We ran r²SCAN+rVV10 on the (001) surface of CsCu4S3 in P4/mmm and found that its work function is 1.25 eV. We ran a thermal average over PBEsol's bands (fitted to HSE06's) on SiP in P4₂/m (carriers: holes) and found that its holes' conductivity mass on HSE06's bands is 0.389 mₑ. We ran r²SCAN+rVV10 on Nb₄C₃S₂ in P3̄m1 and found that its net magnetic moment is 0.00 μB/atom. We ran r²SCAN+rVV10 on ZnSi₂S in R3m (temperature: 300) and found that its lattice thermal conductivity along c at 300 K by the Boltzmann equation in r2SCAN is 18.59 W/(m K). We ran r2SCAN on TmBN2 in R-3m (temperature: 300) and found that its lattice thermal conductivity along c at 300 K by the Boltzmann equation in r2SCAN is 42.72 W/(m K). When TiSn₆O₈ in P2₁/c is calculated with r²SCAN with the gap of HSE06, with independent particles, the film's extinction coefficient k at 248 nm is 1.72 and the film's refractive index n at 248 nm is 2.16. When Sr₄AlNbO₈ in P2₁/c is calculated with the Bethe-Salpeter equation (on r²SCAN's bands, from G0W0's gap), the calculated photon energy of the first bright exciton (counted from G0W0's gap) is 4.93 eV. We ran DD-r²SCANH with spin-orbit coupling on kesterite Ag₂ZnSnS₄ and found that its calculated band gap is 1.88 eV. We ran r²SCAN with the gap of HSE06, with independent particles on BaCaMgTe₃ in Cmcm and found that its film's extinction coefficient k at 532 nm is 0.00 and its film's refractive index n at 532 nm is 2.66. We ran PBEsol on Ti₇WN₈ in Fm3̄m and found that its bulk modulus is 314 GPa. When Sr₁₅LaBi₁₂Br₄ in C222₁ is calculated with r²SCAN+rVV10 (remark: the magnetic order is undecided), the largest atomic moment is 0.21 μB and the magnetisation is 0.01 T. When YTiO3F in C2/m is calculated with evGW0 from r²SCAN, the least direct gap by evGW0 is 6.47 eV.